rhombohedral CoPd (R3̄m) by r2SCAN => magnetization M 1.1 μ_B/atom [observed: CoPd (Fm-3m): saturation moment per atom = 1.16 μB (extrapolated to 0 K and infinite field, magnetic induction)]
rhombohedral W₃Fe (R3̄m) by PBE => magnetization M 0.5 μ_B/atom
orthorhombic TiRuO₄ (Pmn2₁), under uniaxial strain of -1.5% in the [001] direction by PBE => magnetization M 0.0 μ_B/atom
orthorhombic Mn₅FeSn₂ (Amm2) by LDA (VWN) => magnetization M 2.2 μ_B/atom
orthorhombic NiFe (Fmmm) by PBEsol => magnetization M 1.6 μ_B/atom [observed: Fe0.5Ni0.5 (alloy, Fm-3m): saturation moment per atom = 1.56 μB (single crystal, 300 K, disordered, volume magnetization)]
cubic YMn₄As₁₂ (Im3̄) by PBE => magnetization M 0.3 μ_B/atom
trigonal SrNi₂Si₂O₈ (P3̄m1) by PBE+U => magnetization M 0.0 μ_B/atom
rhombohedral Ni₃SO₆ (R3), FM by r2SCAN => magnetization M 0.6 μ_B/atom
Ni by PBEsol => magnetization M 0.6 μ_B/atom [observed: saturation moment per atom = 0.616 μB (fcc, ground state, T = 0)]
tetragonal Bi₂FeAlO₆ (P4/mmm) by PW91 (remark: doubtful) => magnetization M 0.3 μ_B/atom
tetragonal RuFe₂Pd (P4/mmm), +1.5% (100) biaxial strain by PBEsol (remark: not the ground state) => magnetization M 1.7 μ_B/atom
B2 PdMn (Pm-3m), +3% biaxial strain in the (110) plane by r2SCAN => magnetization M 0.0 μ_B/atom
MnZnSe2 (R3m) by r2SCAN (remark: not the ground state) => magnetization M 1.2 μ_B/atom
orthorhombic FeCo₃ (Pmm2) by optB86b-vdW => magnetization M 1.8 μ_B/atom
tetragonal Fe₃Ni₄Pt (I4/mmm) by r2SCAN => magnetization M 1.5 μ_B/atom
cubic CrRh₃ (Pm3̄m) by LDA => magnetization M 0.3 μ_B/atom
trigonal Fe₃Co₄Ni₂Si₃ (P3̄m1), +2% (0001) biaxial strain by RPBE => magnetization M 1.2 μ_B/atom
hexagonal SmTe (P6₃/mmc), wurtzite starting geometry by LDA => magnetization M 3.0 μ_B/atom
orthorhombic FePtPdNi (Pmmm), at p = 4 GPa by PBE => magnetization M 1.2 μ_B/atom
monoclinic Ir₂Co₃Ni (C2/m), under uniaxial strain of +1.2% in the [001] direction by PBE => magnetization M 1.0 μ_B/atom
B2 CoFe (Pm-3m) by MS2 => magnetization M 2.4 μ_B/atom [observed: saturation moment per atom = 2.4 μB (nearly complete atomic order)]
rhombohedral K₂Fe₃PdO₆ (R3̄m) by PBE+U => magnetization M 0.3 μ_B/atom
orthorhombic AlCoPtNi (Pmmm), under uniaxial strain of -1% in the [001] direction by PBEsol => magnetization M 0.4 μ_B/atom
high-temperature hexagonal CsCuCl₃ by LDA (remark: doubtful: the smearing may have much effect on the result) => magnetization M 0.2 μ_B/atom